Task: estimate the DFT-r2SCAN result for Zr substituting for Nb (site 3 of 3) in CaNb3O8 (P1) (1 in 9).
Answer: density of states within about 0.4 eV of the Fermi level 0.217 states/eV per atom